Computed values

Task: estimate the optB88-vdW result for Ir8Li3CuGe4 (space group I4/mmm).
Answer: N(E) within ~0.4 eV of EF 0.319 states/eV per atom

Task: estimate the GFN1-xTB (tight binding) result for PtTiNb2S8 (space group P3m1) (at 4.5 GPa).
Answer: N(E) within ~0.4 eV of EF 0.906 states/eV per atom

Task: estimate the vdW-DF result for Ir6Zn3Al2Ga (space group Cmmm).
Answer: N(E) within ~0.4 eV of EF 0.274 states/eV per atom

Task: estimate the SOGGA result for Co2Ge (space group Pnma).
Answer: N(E) within ~0.4 eV of EF 1.105 states/eV per atom, spin polarization around the Fermi energy -18.26 % and largest local magnetic moment (spin contribution) 0.566 Bohr magnetons

Task: estimate the HSE result for Y3Au2Al7 (space group R-3m).
Answer: N(E) within ~0.4 eV of EF 0.290 states/eV per atom

Q: What does BEEF-vdW give for ordered Hf0.5Ti0.5Ag5 (space group I4/mmm) (+1% uniaxial strain along [001], other dimensions held)?
A: The N(E) within ~0.4 eV of EF is 0.587 states/eV per atom.

Task: estimate the HISS+SOC result for Ag2CuSn9 (space group C2/m) (on the lattice of Ag2CuIn9).
Answer: N(E) within ~0.4 eV of EF 0.337 states/eV per atom

Task: estimate the r²SCAN result for Ti4Mn2Ir4NiPtAl4 (space group I-42m) (on the lattice of Hf4Mn2Ir4NiPtAl4).
Answer: N(E) within ~0.4 eV of EF 0.366 states/eV per atom

Q: What does GGA-PBEsol give for pyrochlore PbSnO3 (at 2 GPa)?
A: The N(E) within ~0.4 eV of EF is 0.618 states/eV per atom.

Q: What does r²SCAN+rVV10 give for ZrNbCu2Sn4 (space group Cm)?
A: The N(E) within ~0.4 eV of EF is 0.308 states/eV per atom.

Q: What does GGA-PBEsol give for SrPtSbAs (space group Pm)?
A: The N(E) within ~0.4 eV of EF is 0.353 states/eV per atom.

Q: What does HSE give for Ge10SiC (space group Cm) (at 1 GPa)?
A: The N(E) within ~0.4 eV of EF is 0.052 states/eV per atom.